Computed values

crystal & space group & system & method & remark & result \\
\hline
Al2 Ge2 Sr3 & - & (010) film, thickness ≈ 7 Å, In substituted for the outermost Al & PBEsol & - & WF 3.3 eV \\
CaF2 & Fm-3m & Hf substituting for Ca, 1 in 8 & r2SCAN & doubtful: two programs disagree under PBEsol & maximum local spin moment 0.989 Bohr magnetons \\
tetragonal Mo4 Sc3 & No. 139 & (101)-oriented surface, 9.4 Å slab & PBEsol & - & specific surface energy 2.3 J m-2 \\
rhombohedral Ag3 Ni3 Sn2 & No. 166 & - & r2SCAN & - & average DOS within approximately ±0.2 eV of the Fermi level 0.399 states/eV per atom \\
Ag1 In5 Mg4 & - & (110) film, thickness ≈ 9 Å, Cd substituted for the outermost In & r2SCAN & doubtful & average DOS within approximately ±0.2 eV of the Fermi level 0.400 states/eV per atom \\
orthorhombic Cd1 Te3 Zn2 & No. 44 & (010)-oriented surface, 13.2 Å slab & r2SCAN & - & conduction band minimum below the vacuum level 3.6 eV \\
monoclinic Cs4 O4 Rh1 & No. 12 & (010)-oriented surface, 6.6 Å slab & r²SCAN+D3(BJ)-ATM & - & net spin moment 0.3 μB/atom \\
Mg2Cd2S3Te & R3m & (11-20) surface, 8.4 Å film & r²SCAN+rVV10 & doubtful: it includes the strain energy of another functional's geometry & specific surface energy 0.5 J m-2 \\
At2 Sn1 & - & aluminum-on-tin substitution (Al$_\text{Sn}$) in a sheet, substitution level 1/12 & r²SCAN+rVV10 & - & cell spin magnetic moment 1 Bohr magnetons; maximum local spin moment 0.434 Bohr magnetons \\
tetragonal ordered Sn$_{0.5}$Ge$_{3.5}$C & No. 119 & (100)-oriented surface, 7.4 Å slab & LDA & - & average DOS within approximately ±0.2 eV of the Fermi level 0.245 states/eV per atom \\
Al1 Cr1 & - & (110) film, ~11 Å thick & PBEsol & doubtful & WF 4.2 eV \\
tetragonal Ru1 Ta4 & No. 87 & (110)-oriented surface, 5.1 Å slab & r²SCAN+D3(BJ)-ATM & - & specific surface energy 3.6 J m-2 \\